First-principles data

* Ga2SrH6 (R3m): HSE06+D3(BJ) lowest zone-center optical phonon frequency (negative if imaginary) -463.5 cm-1
* InAgCu3 (Cm), at 10 GPa: GGA-PBEsol lowest zone-center optical phonon frequency (negative if imaginary) 111.4 cm-1